DFT results

With WC, we obtain for Cu2 Y3 Zn4 (110) (space group C2/m) (7.9 Å slab) a density of states N(E) averaged over approximately EF ± 0.2 eV of 0.901 states/eV per atom.